Calculated properties

| Formula | Space group | System | Theory | Remark | ΔE_f [eV] |
|---|---|---|---|---|---|
| Cu2ZnZr | Fm-3m | neutral Zr antisite on the Zn site, 32 atoms per supercell, pure elements as reference | LDA | doubtful: it includes the strain energy of another functional's geometry | 1.4 |
| GaIn6 | C2/m | neutral H interstitial, indium-rich, 28 atoms/cell | PBEsol | - | 0.6 |
| CaNi8 | I4/mmm | neutral Ni vacancy defect (next to 2 Ca and 10 Ni), calcium-rich, 27 atoms/cell | r2SCAN | - | 0.8 |
| Ba2Cd2Sb3 | C2/m | neutral Ba vacancy defect (10-fold site), 28 atoms per supercell, pure elements as reference | PET-OMat-S (machine-learned potential) | - | 3.5 |
| AuBi4Pd2 | R-3m | neutral Pd antisite on the Au site, 28 atoms per supercell, pure elements as reference | rev-vdW-DF2 | doubtful: it includes the strain energy of another functional's geometry | -0.3 |
| GeSi11 | P31m | neutral Si vacancy defect (site 1 of 5), germanium-rich, 36 atoms/cell | LDA | doubtful: it includes the strain energy of another functional's geometry | 3.7 |
| Ge2Mo2Ru3Si3 | P2/m | neutral Mo vacancy defect, 30 atoms per supercell, pure elements as reference | r2SCAN | - | 0.5 |
| HgTe7Zn6 | P1 | neutral Te vacancy defect (site 5 of 7), 28 atoms per supercell, pure elements as reference | PET-MAD-S 1.6+D3(BJ) (machine-learned potential) | - | 3.6 |
| AuMg7 | Fm-3m | neutral N interstitial, gold-rich, 64 atoms/cell | PBEsol | doubtful: the cell's symmetry or starting geometry may have kept it from a lower structure | -1.4 |
| Ge2Ni4Si2Ti3 | C2/m | neutral H interstitial, 33 atoms per supercell, pure elements as reference | TM | doubtful: it includes the strain energy of another functional's geometry | 0.7 |
| AlCu2Y3 | P4/mmm | neutral Cu antisite on the Al site, 24 atoms per supercell, pure elements as reference | LDA | doubtful: it includes the strain energy of another functional's geometry | 0.8 |
| Ta3Nb2CN4 | P3m1 | neutral N vacancy (site 4 of 4), 40-atom cell, from the pure elements | SevenNet-l3i5 (machine-learned potential) | - | 3.3 |
| F6PdSb | Fm-3m | neutral Pd vacancy defect, 32 atoms per supercell, pure elements as reference | HSE06 | doubtful: it includes the strain energy of another functional's geometry | -1.6 |
| AgIr3Sc4 | R-3m | neutral Ag antisite on the Ir site (14-fold site), 32 atoms per supercell, pure elements as reference | HSE06 | doubtful: it includes the strain energy of another functional's geometry | 1.8 |
| Al6As3In2Sb5 | R3m | neutral Sb vacancy defect (site 4 of 5), 48 atoms per supercell, pure elements as reference | LDA | doubtful: it includes the strain energy of another functional's geometry | 3.9 |
| LuNi4Cd | F-43m | neutral Ni vacancy, 24-atom cell, from the pure elements | PBEsol | - | 1.8 |